With rev-vdW-DF2, we obtain for the reaction Mo((CH3)3CN)2(N(CH3)2)2* + H* → Mo((CH3)3CN)2(N(CH3)2)* + HN(CH3)2* on Mo(110) precovered with 9.1 H per nm² (1.75 nm² cell) (remark: the barrier may be too low, as DFT didn't follow the whole path; DFT didn't follow the whole path) a Mo-N distance in the transition state (breaking bond) of 2.27 Å, a N-H distance in the transition state (forming bond) of 1.36 Å, a magnitude of the transition state's imaginary frequency (rigid slab) of 1173 cm-1, a net Bader charge on the adsorbate in the transition state of -1.35 e and a zero-point correction to the forward barrier of -0.02 eV.

Calculations on the reaction Mo(HN(CH3)2)(N(CH3)2)2(NH)* → Mo(N(CH3)2)2(NH)* + HN(CH3)2* on Mo/N-terminated β-Mo2N(001) with rev-vdW-DF2 (remark: the barrier may be too low, as DFT didn't follow the whole path) yield a Mo-N distance in the transition state (breaking bond) of 3.63 Å, a magnitude of the transition state's imaginary frequency (rigid slab) of 33 cm-1, a net Bader charge on the adsorbate in the transition state of -0.75 e and a zero-point correction to the forward barrier of -0.08 eV.